{"compound": "In4PAs3", "space_group": "R-3m", "system": "(11-20) surface, 5.9 Å film", "method": "r2SCAN", "average nearest-neighbor distance [angstrom]": 2.749, "slab thickness between the outermost nuclei [angstrom]": 3.966, "min. internuclear distance [angstrom]": 2.686}
{"compound": "monoclinic Ta₂Pd₄Au₃ (1 0 0) surface", "space_group": "C2/m", "system": "8.4 Å film", "method": "r2SCAN", "average nearest-neighbor distance [angstrom]": 2.648, "slab thickness between the outermost nuclei [angstrom]": 7.248, "min. internuclear distance [angstrom]": 2.533}
{"compound": "tetragonal Mg₄Rh₃Cu (1 0 0) surface", "space_group": "I4/mmm", "system": "6.6 Å film", "method": "r2SCAN", "average nearest-neighbor distance [angstrom]": 2.612, "slab thickness between the outermost nuclei [angstrom]": 4.638, "min. internuclear distance [angstrom]": 2.558}
{"compound": "monoclinic Cd₂HgSe₂Te (0 1 0) surface", "space_group": "Cm", "system": "8.8 Å film", "method": "HSE06", "average nearest-neighbor distance [angstrom]": 2.637, "slab thickness between the outermost nuclei [angstrom]": 7.380, "min. internuclear distance [angstrom]": 2.590}
{"compound": "NbRh₂Al₃", "system": "thin (110)-oriented layer, about 8 Å thick (on the ordered crystal's own axes), with Ti for the outermost Al", "method": "PBEsol", "average nearest-neighbor distance [angstrom]": 2.563, "height difference Δz between the highest and lowest atoms [angstrom]": 6.648, "substituent–host NN distance in the slab [angstrom]": 2.560}
{"compound": "Ca3Ga4Si2", "system": "(110) film, about 8 Å thick (on the ordered crystal's own axes), with Sr for the outermost Ca", "method": "PBEsol", "average nearest-neighbor distance [angstrom]": 2.623, "height difference Δz between the highest and lowest atoms [angstrom]": 6.928, "substituent–host NN distance in the slab [angstrom]": 3.084}
{"compound": "cubic ZnO₂ (1 1 0) surface", "system": "6.9 Å film", "method": "HSE06", "average nearest-neighbor distance [angstrom]": 1.649, "slab thickness between the outermost nuclei [angstrom]": 6.447, "min. internuclear distance [angstrom]": 1.455}
{"compound": "monoclinic HfSn₂PtSe₈", "space_group": "Cm", "system": "atomically thin sheet, 1 layer", "method": "HSE06+D3", "average nearest-neighbor distance [angstrom]": 2.598, "height difference Δz between the highest and lowest atoms [angstrom]": 3.202, "lattice parameter a [angstrom]": 3.758, "cell parameter along the b axis [angstrom]": 12.77}
{"compound": "monoclinic ordered Ge₀.₅Si₀.₅O₂ (0 0 1) surface", "space_group": "P2₁/c", "system": "4.7 Å film", "method": "r2SCAN", "average nearest-neighbor distance [angstrom]": 1.644, "slab thickness between the outermost nuclei [angstrom]": 3.986, "min. internuclear distance [angstrom]": 1.604}
{"compound": "rhombohedral LaY₄Al₂ (112̄0) surface", "space_group": "R3̄m", "system": "8.0 Å film", "method": "r2SCAN", "average nearest-neighbor distance [angstrom]": 3.096, "slab thickness between the outermost nuclei [angstrom]": 5.723, "min. internuclear distance [angstrom]": 3.024}
{"compound": "Cs3Te2Se2", "space_group": "P-1", "system": "(110) surface, 8.8 Å film", "method": "PBEsol", "average nearest-neighbor distance [angstrom]": 3.027, "slab thickness between the outermost nuclei [angstrom]": 6.705, "min. internuclear distance [angstrom]": 2.410}
{"compound": "hexagonal Zr₂In (101̄0) surface", "space_group": "P6₃/mmc", "system": "8.7 Å film", "method": "r2SCAN", "average nearest-neighbor distance [angstrom]": 2.897, "slab thickness between the outermost nuclei [angstrom]": 7.358, "min. internuclear distance [angstrom]": 2.886}
{"compound": "SnP2O6F2", "space_group": "P-3", "system": "sheet, 1 layer", "method": "HSE06+D3", "average nearest-neighbor distance [angstrom]": 1.560, "height difference Δz between the highest and lowest atoms [angstrom]": 6.256, "lattice parameter a [angstrom]": 5.047}
{"compound": "rhombohedral Ag₆Al (112̄0) surface", "space_group": "R3̄", "system": "3.8 Å film", "method": "r2SCAN", "average nearest-neighbor distance [angstrom]": 2.743, "slab thickness between the outermost nuclei [angstrom]": 2.966, "min. internuclear distance [angstrom]": 2.731}
{"compound": "monoclinic VSnPtS₆", "space_group": "Cm", "system": "atomically thin sheet, 1 layer", "method": "rVV10", "average nearest-neighbor distance [angstrom]": 2.422, "height difference Δz between the highest and lowest atoms [angstrom]": 3.012, "lattice parameter a [angstrom]": 3.571, "cell parameter along the b axis [angstrom]": 18.48}
{"compound": "rhombohedral RuCoNi₂ (112̄0) surface", "space_group": "R3̄m", "system": "7.6 Å film", "method": "PBEsol", "average nearest-neighbor distance [angstrom]": 2.380, "slab thickness between the outermost nuclei [angstrom]": 6.228, "min. internuclear distance [angstrom]": 2.306}
{"compound": "IrRh2NiAl4", "space_group": "R-3m", "system": "(10-10) surface, 6.0 Å film", "method": "r2SCAN", "average nearest-neighbor distance [angstrom]": 2.452, "slab thickness between the outermost nuclei [angstrom]": 4.782, "min. internuclear distance [angstrom]": 2.315}
{"compound": "monoclinic Ag₂Cr₂SnS₆ (1 1 0) surface", "space_group": "C2/m", "system": "10.3 Å film", "method": "r2SCAN", "average nearest-neighbor distance [angstrom]": 2.339, "slab thickness between the outermost nuclei [angstrom]": 9.498, "min. internuclear distance [angstrom]": 2.242}
{"compound": "PtAg5", "space_group": "P4/mmm", "system": "(110) surface, 6.0 Å film", "method": "r2SCAN", "average nearest-neighbor distance [angstrom]": 2.809, "slab thickness between the outermost nuclei [angstrom]": 4.128, "min. internuclear distance [angstrom]": 2.702}
{"compound": "CrB-type YGe (1 0 0) surface", "system": "8.5 Å film", "method": "r2SCAN", "average nearest-neighbor distance [angstrom]": 2.788, "slab thickness between the outermost nuclei [angstrom]": 6.496, "min. internuclear distance [angstrom]": 2.531}
{"compound": "PtNi6", "space_group": "R-3m", "system": "(11-20) surface, 5.1 Å film", "method": "PBEsol", "average nearest-neighbor distance [angstrom]": 2.376, "slab thickness between the outermost nuclei [angstrom]": 4.137, "min. internuclear distance [angstrom]": 2.343}
{"compound": "tetragonal Mg₄Rh₅Ge (1 1 0) surface", "space_group": "P4/mmm", "system": "8.6 Å film", "method": "r2SCAN", "average nearest-neighbor distance [angstrom]": 2.595, "slab thickness between the outermost nuclei [angstrom]": 6.734, "min. internuclear distance [angstrom]": 2.445}
{"compound": "TaNbMo2", "space_group": "P4/mmm", "system": "(110) surface, 4.5 Å film", "method": "r2SCAN", "average nearest-neighbor distance [angstrom]": 2.643, "slab thickness between the outermost nuclei [angstrom]": 2.144, "min. internuclear distance [angstrom]": 2.637}
{"compound": "tetragonal In₅PAs₂Sb₂ (1 0 0) surface", "space_group": "I4̄m2", "system": "4.4 Å film", "method": "r2SCAN", "average nearest-neighbor distance [angstrom]": 2.632, "slab thickness between the outermost nuclei [angstrom]": 3.558, "min. internuclear distance [angstrom]": 2.483}
{"compound": "Ti2W", "space_group": "P21/m", "system": "(010) surface, 6.7 Å film", "method": "r2SCAN", "average nearest-neighbor distance [angstrom]": 2.624, "slab thickness between the outermost nuclei [angstrom]": 4.376, "min. internuclear distance [angstrom]": 2.589}
{"compound": "orthorhombic Y₂Rh₂In (0 1 0) surface", "space_group": "Immm", "system": "5.8 Å film", "method": "r2SCAN", "average nearest-neighbor distance [angstrom]": 2.630, "slab thickness between the outermost nuclei [angstrom]": 4.580, "min. internuclear distance [angstrom]": 2.481}
{"compound": "cubic Hf₆Al₂N (1 1 1) surface", "space_group": "Fm3̄m", "system": "15.0 Å film", "method": "r2SCAN", "average nearest-neighbor distance [angstrom]": 2.405, "slab thickness between the outermost nuclei [angstrom]": 12.65, "min. internuclear distance [angstrom]": 2.176}
{"compound": "orthorhombic Fr₂Ni₃S₄ (1 1 0) surface", "space_group": "Fmmm", "system": "5.1 Å film", "method": "r2SCAN", "average nearest-neighbor distance [angstrom]": 2.430, "slab thickness between the outermost nuclei [angstrom]": 4.776, "min. internuclear distance [angstrom]": 2.080}
{"compound": "Al3BN2P2", "space_group": "P3m1", "system": "(11-20) surface, 6.6 Å film", "method": "r2SCAN", "average nearest-neighbor distance [angstrom]": 1.825, "slab thickness between the outermost nuclei [angstrom]": 6.407, "min. internuclear distance [angstrom]": 1.409}
{"compound": "Cu3Al2", "space_group": "R-3m", "system": "(10-11) surface, 4.7 Å film", "method": "r2SCAN", "average nearest-neighbor distance [angstrom]": 2.468, "slab thickness between the outermost nuclei [angstrom]": 3.624, "min. internuclear distance [angstrom]": 2.447}
{"compound": "monoclinic La₅Ir₂Zn₅ (1 0 0) surface", "space_group": "C2/m", "system": "5.7 Å film", "method": "r2SCAN", "average nearest-neighbor distance [angstrom]": 2.629, "slab thickness between the outermost nuclei [angstrom]": 4.702, "min. internuclear distance [angstrom]": 2.502}
{"compound": "monoclinic WTaAs₃ (1 0 0) surface", "space_group": "C2/m", "system": "11.0 Å film", "method": "r2SCAN", "average nearest-neighbor distance [angstrom]": 2.532, "slab thickness between the outermost nuclei [angstrom]": 9.146, "min. internuclear distance [angstrom]": 2.476}